Calculated properties

When BeTiN2 in P63mc, No. 186 is calculated with DFT-r2SCAN, the total magnetic moment per atom is 0.00 Bohr magnetons per atom.

We ran r²SCAN+rVV10 on LiHCO3 in P-1, No. 2 and found that its calculated energy gap is 6.02 eV.